DFT results

| Formula | Case | Functional | Remark | Result |
|---|---|---|---|---|
| hydrogenated amorphous silicon carbide (SiC:H) with 42% H (modelled as Si40C44H60) | reaction Si-C + H2 → Si-H + H-C of one molecule with one Si-C bond, at one 1.88 Å bond picked as typical, with the attacked Si bonded to 1 H and 3 C, and the leaving C to 2 H and 2 Si at angles of 108°, 111° and 112° to the bond | r²SCAN+rVV10 | the glass is a bond-switching model | zero-point vibrational energy correction for the pre-reactive complex with respect to the separated molecule and glass 0.10 eV; ΔE_ZPE for the reaction (starting from the free gas and the empty glass) 0.25 eV |
| amorphous hydrogenated silicon carbonitride (a-SiCN:H) containing 39 at.% hydrogen (Si₃₆N₂₂C₂₈H₅₄ model) | reaction Si-CH3 + HF → Si-F + CH4 of one molecule with one Si-CH3 bond, one representative site, d(Si–C) = 1.86 Å, attacked Si bound to 3 N + 1 C, leaving C to 3 H + 1 Si, ∠Si–C–X = 109°, 112°, 113° | r²SCAN+rVV10 | the glass is a bond-switching model | zero-point vibrational energy correction for the pre-reactive complex with respect to the separated molecule and glass 0.07 eV; zero-point energy (ZPE) contribution to the transition state energy, referenced to the isolated molecule and the empty glass -0.03 eV; ΔE_ZPE for the reaction of the free gas with the empty glass, with the by-product removed to the gas phase 0.04 eV |